Calculated properties

Calculations on the (10-10) surface of C40 HfSn2 with r2SCAN yield a surface energy per unit area of 1.2 J/m^2.
With r2SCAN, we obtain for the (311) surface of spinel cadmium thioaluminate (Fd-3m) a surface energy per unit area of 0.6 J/m^2.
With r²SCAN+rVV10, we obtain for Y2CuSb4 (C2/m) a shear modulus μ of 33 GPa and an E of 86 GPa.
With r2SCAN, we obtain for a dilute Zn solute in Ru5Rh (Cm) an enthalpy of dissolution per Zn atom of 0.15 eV, a Zn solution enthalpy at saturation of 0.99 eV and a relaxation volume of the Zn solute of 0.4 Å3.
Calculations on the (310) surface of Fe3Al2Ge (C2/m) with r²SCAN+rVV10 yield a surface energy per unit area of 1.5 J/m^2.
With r²SCAN+rVV10, we obtain for the (111) surface of Cu2ZnSiTe2S2 (Fmm2) (remark: may be polar) a surface energy per unit area of 0.7 J/m^2.
Calculations on MgSO4 (magnesium sulphate) (Cmcm) with HSEsol yield a ΔEf of -2.1 eV/atom. In experiments on it, the formation enthalpy is -1284.9 kJ/mol (298 K).
With BEEF-vdW, on RPBE's structures, we obtain for the (111) surface of beta-molybdenum monoboride (Cmcm) an energy of adsorption Ead of oxygen at the BEEF-vdW level of -0.99 eV, an energy of adsorption Ead of nitrogen at the BEEF-vdW level of -1.03 eV and a nitrogen adsorption energy minus oxygen adsorption energy with the BEEF-vdW functional of -0.04 eV.
With G0W0@HSE06 with spin-orbit coupling, we obtain for Ag3PTe4 (Pmn21) (start: HSE06) a theoretical band gap of 0.7 eV.
With PBEsol, we obtain for Y2Cu2Zn (Immm) a ΔEf of -0.3 eV/atom.
Calculations on Cu2MgSiTe4 (I-42m) (face: (0 0 1), atoms: as cut) with a search for surface states (r²SCAN+rVV10) yield a theoretical surface band gap of 0.92 eV.
With r2SCAN, we obtain for CaB2O6 (Immm) a ΔEf of -2.0 eV/atom.